Computed values

Q: What does r2SCAN+rVV10 give for diamond(111), with one H on each top C atom, after adsorbing 2.3 O per nm² (0.88 nm² cell)?
A: The back-bond scission count per cell is 0.